Simulation summary

Q: What does r2SCAN give for the (110) face of KAlO2 [Fd-3m] (remark: perhaps lowered by a distortion)?
A: The specific surface energy is 1.10 J/m².